DFT results

r²SCAN predicts that Ag7Cu2 [I4/mmm] has an E_f of 0.1 eV per atom.

r²SCAN gives Ge4Sn4S2Te5Se [P2/m] an E_f of -0.1 eV per atom.

LDA predicts that MgHgS2 [P3m1, #156] has an E_f of -0.9 eV per atom.

PET-OMat-S (machine-learned potential) predicts that rocksalt ScN has an E_f of -2.0 eV per atom. In the lab, it shows a formation enthalpy of -313.8 kJ/mol, or -1.626 eV/atom (cubic, 298 K).